Calculated properties

Q: What does r2SCAN+rVV10 give for rock-salt lanthanum antimonide(1 1 1) surface (top layer half a layer of La, then Sb)?
A: The electron work function is 1.96 eV.

Q: What does HSE06 hybrid DFT give for a N_S center in Ga2TeS2 (Cc, #9) (site 4a: 0.03 0.41 0.11) (remark: further charges may be stable)?
A: The (-/0) CTL above the VBM is 0.15 eV and the (-/0) CTL below the CBM is 2.38 eV.

Q: What does HSE06 hybrid DFT give for a C_N center in Hf2ON2 (P1, #1) (site 1a: 0.5 0.26 0.03) (remark: further charges may be stable)?
A: The (-/3+) CTL above the VBM is 1.18 eV and the (-/3+) CTL below the CBM is 1.98 eV.

Task: estimate the r2SCAN+rVV10 with HSE06 band edges result for a Se_Zn center in magnesium zinc selenide Mg4ZnSe5 (R3m, #160) (in the growth regime where the defect forms most readily).
Answer: formation energy ΔE_f with the Fermi level at the center of the bandgap 1.46 eV

Q: What does r2SCAN meta-GGA give for a neutral V_O center in copper indium oxide Cu6InO8 (Fm-3m, #225) (O-rich regime)?
A: The ΔE_f is 2.42 eV.

Task: estimate the HSE06 hybrid DFT result for the (100) surface of clinoenstatite (MgSiO3) (P21/c) (ending in half a plane of Mg over O, from the bulk band edges).
Answer: conduction band minimum below the vacuum level -0.01 eV

Q: What does r2SCAN meta-GGA give for the (Al_Zr–Mg_Zr) defect complex in monoclinic zirconia (P21/c, #14) (remark: the host may rearrange around Al_Zr–Mg_Zr(-1))?
A: The (3-/-) CTL above the VBM is 1.16 eV.

Q: What does r2SCAN+rVV10 give for the silver plutonium bromide Ag3PuBr8 (R-3m, #166)?
A: The monolayer total magnetic moment is 3 μB per formula unit, the monolayer thickness excluding van der Waals radii is 3.35 Å, the lattice strain on going from bulk to free-standing monolayer is 0.0 %, the interlayer distance in the bulk crystal is 6.23 Å and the minimum interatomic separation between neighbouring layers is 3.76 Å.

Task: estimate the r2SCAN+rVV10 result for Cs2PdI2Br4(1 0 0) surface (I4/mmm, #139) (top layer 2 Br, then Cs2PdI2).
Answer: half the trace of the surface stress tensor (tensile positive) 0.1 N/m

Q: What does r2SCAN with HSE06 band edges give for an Al_Ga center in gallium aluminum phosphide GaAlP2 (I-42d, #122) (in the growth regime where the defect forms most readily)?
A: The formation energy ΔE_f with the Fermi level at the center of the bandgap is -0.02 eV.

Task: estimate the r2SCAN meta-GGA result for a randomly mixed alloy of Zr0.25Mn0.75Pt3 (Pm-3m, #221).
Answer: average sphere-integrated spin moment magnitude per Mn atom 4.12 μ_B and average sphere-integrated spin moment magnitude per Pt atom 0.17 μ_B

Q: What does DD-RSH-CAM give for an Al_Ti center in CaTiTeO6 (P312, #149)?
A: The (-/0) CTL above the VBM is 2.17 eV and the (-/0) CTL below the CBM is 3.84 eV.

Task: estimate the r2SCAN meta-GGA result for the (1 0 0) surface of tantalum nickel silicide Ta3Ni2Si (Fd-3m, #227) (top layer 2 Si, then 2 Ni).
Answer: electron work function 4.96 eV

Q: What does r2SCAN meta-GGA give for the (1 1 0) surface of CeCr4Al8 intermetallic (I4/mmm, #139) (top layer 2 Cr, then 2 Al)?
A: The electron work function is 4.04 eV.

Task: estimate the r2SCAN with HSE06 band edges result for Mn on Ta's site in M'-LuTaO4 (P2/c) (in the growth that favours it most) (remark: further charges may be stable).
Answer: charge-state 0 formation energy (E_F at the VB maximum) 1.66 eV, charge-state -1 formation energy (E_F at the VB maximum) 3.50 eV, charge-state -2 formation energy (E_F at the VB maximum) 7.00 eV and charge-state -3 formation energy (E_F at the VB maximum) 11.21 eV

Q: What does r2SCAN meta-GGA give for a dilute P solute in L12 Ni3Ge (Pm-3m) (remark: it replaces Ge)?
A: The enthalpy of solution at saturation is 0.75 eV and the ΔV is -2.9 Å³ per solute atom.